First-principles data

CdIn2Se4 in I4/m / HSE06 / lowest Γ-point phonon frequency excluding acoustic modes (imaginary reported as negative): 57.26 cm⁻¹
Ir6Zn3Zr2Al in Immm / PET-OMat-S (machine-learned potential) / E_f: -0.65 eV atom⁻¹
InAl2As3 in Imm2, -2.4% biaxial strain in the (001) plane / GFN1-xTB (tight binding) (remark: without LO-TO splitting) / maximum zone-center phonon frequency (no LO-TO splitting): 390 cm⁻¹
LiYSe2 in P-3m1 / HSE06 / calculated smallest direct gap: 3.145 eV